DFT results

native oxide of Co metal (wurtzite CoO(0001) model, 5.7 bridging OH groups per nm²), reaction Hf(NEtMe)4 → Hf(NEtMe)3* + NEtMe* (with further changes of bonds; Hf(NEtMe)4 = tetrakis(ethylmethylamido)hafnium), 1.40 nm² periodic slab, gas held at 10 Pa | transition-state theory on r2SCAN+rVV10 (remark: this method missed its lab check on sticking probabilities; a higher saddle may lie on the way; includes a rearrangement of the surface; with estimated vibrations) | log10 of the prefactor of the reaction from the adsorbed state in s⁻¹ at 250 °C: 13.6 | decadic logarithm of the rate coefficient in s⁻¹ for reaction out of the adsorbed state at 250 °C: 5.2
Hf3Si2 in P4/mbm, r2SCAN structure | r2SCAN with spin–orbit coupling | G/A (ballistic) across (001): 0.580 ×10¹⁵ S/m² | G/A (ballistic) across (100): 0.449 ×10¹⁵ S/m² | G/A (ballistic) across (110): 0.436 ×10¹⁵ S/m² | G/A (ballistic) across (101): 0.553 ×10¹⁵ S/m² | G/A (ballistic) across (111): 0.538 ×10¹⁵ S/m²
4H-SiC, silicon-oxygen pair (Si_{C}–O_{i}), 4H polytype, charge +2, C1 symmetry, local vibrational mode: the 2nd highest of 5, mostly of atoms other than the defect's O and Si, in a phonon gap | HSE06 at r2SCAN's lattice (remark: its lab check passed, but had no case like this) | harmonic frequency ω: 713 cm-1
InGaZnO4 in a low-density amorphous state at 5.24 g/cm³, O atom (bonded to 1 In, 2 Ga and 1 Zn; 3.30 Å from the defect) at an O vacancy (charge +2; the missing O was bonded to 2 In and 2 Zn; nearest metals In at 2.4 Å, Zn at 2.4 Å, Zn at 2.5 Å, In at 2.7 Å and Ga at 3.4 Å) | LAK on r2SCAN geometries (remark: such values missed their lab check; a learned potential made the glass) | ¹⁷O quadrupole coupling constant (C_Q): 2.79 MHz
the gas-phase dissociative electron attachment e⁻ + Ti(iPr)Cl3 → TiCl3⁻ + iPr | PBE0-D3(BJ)//ωB97X-D3(BJ) (remark: not checked against measurements) | thermochemical threshold at 0 K: -0.11 eV
gaseous ZrCp⁻, triplet, anion of: (cyclopentadienyl)zirconium | r2SCAN-D4//ωB97X-D3(BJ) (remark: the singlet is spin-contaminated, so the true gap is probably about twice this) | electronic energy of the singlet state with respect to the triplet state: 0.28 eV
isolated system of one neutral boron atom and one neutral potassium atom, lowest-lying state found, rV(r)/(Z_1Z_2) in atomic units | scalar-relativistic r2SCAN (remark: not checked against measurements) | screening function χ at an internuclear separation of 1.3 Å: 0.00786 | screening function χ at an internuclear separation of 1.4 Å: 0.00591 | screening function χ at an internuclear separation of 1.5 Å: 0.00442 | screening function χ at an internuclear separation of 1.6 Å: 0.00322 | screening function χ at an internuclear separation of 1.8 Å: 0.00133 | screening function χ at an internuclear separation of 2 Å: -7.68e-05
reaction Ru(acac)2(CO)2* → Ru(CH3C(O)CHC(CH2)O)(acac)(CO)2* + H* on Ru(0001) precovered with 1.9 acac per nm², 1.59 nm² cell, acac: acetylacetonate | rev-vdW-DF2 (remark: this method missed its lab check on clean surfaces' barriers; any barrier to entering the layer is left out) | ETS − E(gas-phase reactant): -1.99 eV
wurtzite ZnS with Cd on 25% of the cation sites, stress-free, one quasi-random Zn36Cd12S48 cell | r2SCAN (remark: not checked against measurements) | unit-cell dimension a: 3.894 angstrom | unit-cell dimension along the c axis: 6.373 angstrom
monoclinic HfO2, niobium-vacancy pair (NbHf–VO), at the O site with 3 Hf neighbors (average distance 2.08 Å), spin moment 1 μB in the +2 charge state and 0 μB in the +1 charge state | r2SCAN (remark: such values missed their lab check) | structural relaxation energy of the q = +2 state from the atomic positions of the q = +1 state: 0.94 eV | Huang–Rhys factor for lattice relaxation after the charge-state change +1 → +2, evaluated in charge state +2: 31 | ħω_eff, charge state q = +2, along the +2/+1 configuration coordinate: 23 meV | structural relaxation energy of the q = +1 state from the atomic positions of the q = +2 state: 0.90 eV | Huang–Rhys factor for lattice relaxation after the charge-state change +2 → +1, evaluated in charge state +1: 30 | ħω_eff, charge state q = +1, along the +2/+1 configuration coordinate: 23 meV
CH3N(C)CH2CNCH* dissociation to CH3N(C)CH2CNC* + H* at the (111) surface of nickel | r2SCAN+rVV10//rev-vdW-DF2 (remark: not checked against measurements) | reaction energy with each species adsorbed separately: -0.20 eV
freestanding ZrO2 membrane with (010) faces and 8 cation layers, derived from the polar oIII polymorph (Pca2_1), polarization along c, H2O adsorbed on both sides, 2 per side per 27 Å² surface cell | r2SCAN on r2SCAN+rVV10 geometries (remark: not checked against measurements; sensitive to the arrangement of H) | absolute vacuum-level difference between the two surfaces: 0.00 eV
reaction Ni(EtCp)2* → Ni(EtCp)* + (EtCp)* on Ni/Si-terminated NiSi(111) | RPBE//rev-vdW-DF2 (remark: this method puts whole depositions too far uphill) | reaction energy with each species adsorbed separately: -2.06 eV
Ti_Co defect 0.9 Å beneath the Co/Si-terminated (100) surface of CoSi | r2SCAN+rVV10 on rescaled rev-vdW-DF2 geometries (remark: the same calculation in rev-vdW-DF2 missed its lab check on pure metals; the slab may have a lower magnetic state; the clean slab may be magnetic) | E_f(Ti_Co) vs. solid Ti and FM bulk Co: -0.10 eV
freestanding HfO2 membrane with (001) faces and 6 cation layers, derived from the polar oIII polymorph (Pca2_1), polar axis ∥ c, per 1×2 cell of 52 Å²: 2 OH⁻ on the positive face, 2 H⁺ on the negative face, 2 La-for-Hf substitutions, 1 O vacancy, with La in the surface cation layer at the negative end of the polarization | r2SCAN on r2SCAN+rVV10 geometries (remark: not checked against measurements; includes a lasting rearrangement of the host) | reaction energy for La doping that consumes hexagonal La2O3 and yields monoclinic HfO2: -0.871 eV per La
HfO2 with the monoclinic P21/c structure, Al acceptors on 6.25% of the cation sublattice, O-site vacancies (1.56%) providing charge compensation, coherent with the (001) plane of the polar phase at +1% biaxial strain, in its own most stable orientation, one SQS supercell (Hf30Al2O63) | PBEsol (remark: not checked against measurements) | shortest edge length of the pseudo-cubic unit cell: 5.048 angstrom | intermediate pseudocubic lattice parameter: 5.138 angstrom | maximum pseudocubic lattice parameter: 5.271 angstrom
gas-phase reaction SiCl2 → SiCl + Cl | a collision-limit estimate on ωB97M-V//PBE0-D3(BJ) with Lindemann falloff (remark: not checked against measurements) | upper-limit log10 k (k in s⁻¹) at 300 °C with 100 Pa of N2 as bath gas: -30.2
CH3CCHCCH3* → CH3CCHCCH2* + H* on the Al-terminated θ-CuAl2(001) surface | r2SCAN+rVV10//rev-vdW-DF2 (remark: the same calculation in rev-vdW-DF2 missed its lab check) | activation energy (Ea) relative to the adsorbed reactant state: 1.11 eV
isolated system of one neutral gallium atom and one neutral selenium atom, lowest state found, E(AB) − E(A) − E(B) | scalar-relativistic PBE0 (remark: not checked against measurements) | interatomic potential energy U(r) at r = 1.2 Å: 42.54 eV | interatomic potential energy U(r) at r = 1.3 Å: 26.36 eV | interatomic potential energy U(r) at r = 1.4 Å: 15.67 eV | interatomic potential energy U(r) at r = 1.5 Å: 8.558 eV | interatomic potential energy U(r) at r = 1.6 Å: 3.853 eV | interatomic potential energy U(r) at r = 1.8 Å: -1.133 eV
dissociative attachment process e + IrHF3 → H⁻ + IrF3 in the gas phase | r2SCAN-D4//ωB97X-D3(BJ) (remark: not checked against measurements) | thermochemical threshold at 0 K: 1.87 eV
MoN/o-HfO2/MoN stack in short circuit ((111)-oriented Pca2_1 film, N-terminated (0001) electrodes), 6 cation layers thick, NiAs-type MoN strained to match the film, abrupt interfaces, single domain, polarization referenced to cubic fluorite | r2SCAN+rVV10 (remark: not checked against measurements; the electrode is strained by up to 5.9%; an electrode reconstructed) | polarisation perpendicular to the film for its central atomic structure at E = 0, relative to Fm-3m fluorite: 27.9 μC cm⁻² | electric displacement D at the film center: 27.1 μC cm⁻² | out-of-plane strain at the film centre with respect to bulk constrained to the same in-plane lattice: 0.1 %
RhF(ads) → Rh(ads) + F(ads) on mixed Al/Rh-terminated RhAl(110) | optB88-vdW//rev-vdW-DF2 (remark: the same calculation in rev-vdW-DF2 missed its lab check) | activation energy (Ea) relative to the adsorbed reactant state: 0.38 eV
amorphous SiO2 with 4.1 OH per 100 Å² of surface, reaction [CH2O3S]H* + RuO4 → [CH2O3S]ORuO2(OH)* at a full inhibitor layer of methanesulfonic acid (bound by MeSO3H + OH* → CH3SO3* + H2O; 3.4 per nm²), 1.45 nm² periodic slab, gas held at 10 Pa | transition-state theory on optB88-vdW//r2SCAN+rVV10 (remark: not checked against measurements; an unconfirmed saddle; one patch of a glass that a learned potential made; the slab has a lower form; with estimated vibrations) | kB T² d ln k/dT for the reaction from the adsorbed state at 250 °C: 1.34 eV | decadic logarithm of the rate coefficient in s⁻¹ for reaction out of the adsorbed state at 250 °C: -1.4 | base-10 logarithm of the reverse rate coefficient in s⁻¹ at 250 °C: -4.8 | base-10 logarithm of the reactive sticking coefficient, 250 °C: -12.3
reaction POF3⁺(g) → PF3(g) + O⁺(g) | ωB97M-V//ωB97X-D3(BJ) (remark: not checked against measurements) | ΔE of dissociation at 0 K: 6.83 eV
W(110) with a top layer of composition W0.75Zr0.25 | r2SCAN+rVV10 (remark: the added element's arrangement is assumed) | surface d-band centre of W, referenced to the Fermi energy: 0.19 eV | surface d-band centre of Zr, referenced to the Fermi energy: 1.60 eV
SnO2:Nb (P42/mnm, 3.12% of Sn sites, [Nb] = 8.6×10²⁰ cm⁻³), periodic charge-neutral doping, pristine r2SCAN lattice constants, SOC not included | r2SCAN (remark: the same calculation in HSE06 missed its lab check; its carriers are neither clearly free nor bound) | calculated Eg(doped) − Eg(undoped), taken between host-like band edges: 0.116 eV
O vacancy in the interfacial region of orthorhombic Hf0.5Zr0.5O2(100) on amorphous SiO2, 5.0 Å into the amorphous SiO2 from interface 1, total charge +1, reaction: Si-H-Si → Si-Si + H on a nearby anion | HISS (remark: one path at one site in one model; not checked against measurements) | forward activation energy: 1.69 eV
amorphous Al2O3 with 7.2 OH per 100 Å² of surface, reaction O-H* + GaMe3 → O-GaMe2* + CH4 (GaMe3 = trimethylgallium) at a full inhibitor layer of aniline (bound by aniline + OH* → C6H6N* + H2O; 4.5 per nm²), 1.11 nm² periodic slab, gas held at 10 Pa | transition-state theory on ωB97M-V//r2SCAN+rVV10 (remark: not checked against measurements; one patch of a glass that a learned potential made; the slab has a lower form; with estimated vibrations) | kB T² d ln k/dT for the reaction from the adsorbed state at 250 °C: 1.26 eV | decadic logarithm of the rate coefficient in s⁻¹ for reaction out of the adsorbed state at 250 °C: -3.6 | base-10 logarithm of the reverse rate coefficient in s⁻¹ at 250 °C: 0.7 | base-10 logarithm of the reactive sticking coefficient, 250 °C: -16.4
a-InGaO (In:Ga = 1:5), Ga atom (bonded to 5 O; 1.98 Å from the defect) at an O vacancy (charge +2; the missing O was bonded to 3 Ga; nearest metals Ga at 2.0 Å, Ga at 2.1 Å, Ga at 2.5 Å, In at 3.0 Å and Ga at 3.3 Å) | r2SCAN (remark: not checked against measurements; a learned potential made the glass; without the cell's charged background, about 0.2 eV higher per unit of positive charge; with the core hole its sign may differ) | initial-state contribution to the Ga 1s binding energy shift from the average over Ga atoms in the defect-free film: 0.76 eV | Ga 1s binding energy shift without final-state effects, relative to the same atom in the absence of the defect: 0.28 eV
single layer of NbOI2-type NbOBr2, at -2% strain along the metal-oxygen chain axis with the other axis held, relaxed from a polar start | LDA (remark: not checked against measurements; it has no polar well) | lattice constant along the metal-oxygen chain axis: 3.738 Å | lattice constant along the halogen-bridged axis: 6.903 Å | thickness between the outermost atomic planes: 4.15 angstrom | metal dimerization (long minus short metal-metal distance across the halogen bridges): 0.958 Å | 2D stress along the metal-oxygen chain axis (positive if tensile): -4.53 N/m | 2D stress along the halogen-bridged axis (positive if tensile): 0.05 N/m
amorphous TiO2 with 4.1 OH per 100 Å² of surface, reaction O-H* + MoCl5 → O-MoCl4* + HCl at a full inhibitor layer of 3-hexyne (bound by hexyne + H* → C6H11*; 2.7 per nm²), 1.46 nm² of surface per supercell | HSE06-D3(BJ)//r2SCAN+rVV10 (remark: not checked against measurements; one patch of a glass that a learned potential made) | reaction energy to the fully separated products, referenced to the separated reactants: -1.05 eV
gas-phase dissociative ionization e⁻ + SnMe3(SiCl3) → SnMe2(SiCl3)⁺ + CH3 + 2 e⁻ | ωB97M-V//ωB97X-D3(BJ) (remark: not checked against measurements) | thermochemical threshold at 0 K: 9.71 eV